| formula | functional | remark | relaxed-ion inverse interface capacitance [m²/F] | excess equivalent oxide thickness Δt$_{eq}$ with ions relaxed in the field [Å] |
|---|---|---|---|---|
| Pm$\bar{3}$m BaZrO$_3$ (100)/P4$_2$/mnm RuO$_2$ (100) interface | r²SCAN+rVV10 | it rests on a soft mode; an idealized interface; this method failed its lab check | 0.1 | 0.0 |
| Ia$\bar{3}$ La$_2$O$_3$ (110)/Fm$\bar{3}$m Ir (100) interface | r²SCAN+rVV10 | an idealized interface; this method failed its lab check | 0.3 | 0.1 |
| F-43m BN(110) on Fm-3m CoSi2(110) | r²SCAN+rVV10 | an idealized interface; this method failed its lab check | -1.3 | -0.4 |
| Ia$\bar{3}$ Lu$_2$O$_3$ (110)/Pm$\bar{3}$m RuAl (110) interface | r²SCAN+rVV10 | an idealized interface; this method failed its lab check | 0.2 | 0.1 |
| P4/nmm LaOCl (001)/Fm$\bar{3}$m Ni (110) interface | r²SCAN+rVV10 | an idealized interface; this method failed its lab check | -0.5 | -0.2 |
| C2/c Ta$_2$O$_5$ (100)/Fm$\bar{3}$m Rh (111) interface | r²SCAN+rVV10 | an idealized interface; this method failed its lab check | -1.2 | -0.4 |
| P4/nmm LaOF (001)/Fm$\bar{3}$m ZrN (100) interface | r²SCAN+rVV10 | an idealized interface; this method failed its lab check | -0.1 | 0.0 |
| Pnma LaLuO$_3$ (001)/Pm$\bar{3}$m RuAl (110) interface | r²SCAN+rVV10 | an idealized interface; this method failed its lab check | 0.4 | 0.2 |
| P4$_2$/mnm MgF$_2$ (110)/Fm$\bar{3}$m VN (100) interface | r²SCAN+rVV10 | an idealized interface; this method failed its lab check | -0.4 | -0.2 |
| R$\bar{3}$c LaAlO$_3$ (01$\bar{1}$2)/Fm$\bar{3}$m Pd (100) interface | r²SCAN+rVV10 | an idealized interface; this method failed its lab check | 1.8 | 0.6 |
| P4/nmm LaOBr (001)/Pm$\bar{3}$m RuAl (100) interface | r²SCAN+rVV10 | an idealized interface; this method failed its lab check | -1.2 | -0.4 |
| Pm$\bar{3}$m LaAlO$_3$ (110)/Fm$\bar{3}$m TaC (100) interface | r²SCAN+rVV10 | an idealized interface; this method failed its lab check | -0.1 | 0.0 |
| Cm ScAl$_3$N$_4$ (010)/Fm$\bar{3}$m Pt (111) interface | r²SCAN+rVV10 | an idealized interface; this method failed its lab check | -0.2 | -0.1 |
| Pnma SrZrO$_3$ (001)/Fm$\bar{3}$m Ni (110) interface | r²SCAN+rVV10 | it rests on a soft mode; an idealized interface; this method failed its lab check | -0.7 | -0.2 |
| P2$_1$/c HfO$_2$ (10$\bar{1}$)/Fm$\bar{3}$m Pt (100) interface | r²SCAN+rVV10 | an idealized interface; this method failed its lab check | 0.8 | 0.3 |
| F$\bar{4}$3m BN (110)/P4$_2$/mnm RuO$_2$ (100) interface | r²SCAN+rVV10 | an idealized interface; this method failed its lab check | -1.5 | -0.5 |